[ωB97M-V//ωB97X-D3(BJ)] gaseous RhClBr, name: bromochlororhodium: energy of the relaxed anion relative to the anion at the neutral geometry = -0.13 eV
[ωB97M-V//ωB97X-D3(BJ)] gaseous CoOI2, name: diiodooxocobalt (remark: a ground state's spin is unsure; not a one-electron transition, so may not be a spectrum's first strong band): energy of the relaxed anion relative to the anion at the neutral geometry = -1.08 eV